{"compound": "Hf2S4BrCl3", "space_group": "P1", "method": "DFT (LDA)", "electron effective mass m* [m_0]": 2.42}
{"compound": "cinnabar-type CdTe", "system": "+2.4% biaxial strain in the (10-10) plane, other dimensions held", "method": "r²SCANh", "calculated smallest valence-to-conduction band gap at the same k-point [eV]": 1.111, "observed": "unstrained CdTe (F-43m): band gap 1.45 eV (298 K)"}
{"compound": "Ni2MoWGe4Si4", "space_group": "C222", "system": "on the lattice of Ti2MoWGe4Si4", "method": "DFT (r2SCAN)", "calculated E_gap [eV]": 0.00}
{"compound": "K2Li2SeTe", "space_group": "P4mm", "method": "DD-r²SCANH", "calculated smallest valence-to-conduction band gap at the same k-point [eV]": 4.267}
{"compound": "Mg2LiNi", "space_group": "P4/mmm", "system": "on the lattice of Mg2PdNi", "method": "DFT (r2SCAN)", "N(E) within ~0.2 eV of EF [states/eV per atom]": 0.455, "highest spin magnetic moment among all atomic sites [μ_B]": 0.000, "directionally averaged bare plasma frequency [eV]": 6.223, "intraband plasma energy for polarisation parallel to the basal plane [eV]": 6.451, "unscreened plasma frequency along c [eV]": 5.740, "ρ0λ averaged over transport directions [10⁻¹⁶ Ω m²]": 9.385}
{"compound": "BAl4PSb4", "space_group": "R3m", "method": "MACE-MPA-0 (machine-learned potential)", "Hill shear modulus [GPa]": 26.05, "Hill-averaged Young's modulus [GPa]": 68.65, "elastic constant C11 [GPa]": 98.27, "elastic constant C12 [GPa]": 43.12, "elastic constant C13 [GPa]": 42.05, "elastic constant C33 [GPa]": 115.2}
{"compound": "TiNbC", "space_group": "Cm", "method": "r²SCAN+SOC", "E_form [eV atom⁻¹]": -0.69}
{"compound": "Sn2TiTe6", "space_group": "R-3", "method": "mBEEF", "calculated E_gap [eV]": 0.00}